Calculated properties

formula & space group & theory & result \\
\hline
wurtzite cadmium selenide & - & HSE06 with spin–orbit coupling & intrinsic S at T = 900 K (DOS scattering model) -807 μV K⁻¹ \\
strontium nickel niobate & P-3m1 & r2SCAN+U and HSE06 & ε∞ 4.37; refractive index 2.09; refractive index anisotropy (Δn) 0.022; sub-bandgap reflectance 0.124; electronic polarizability 24.2 Å³ per formula unit; highest polar LO phonon frequency 851 cm^-1 \\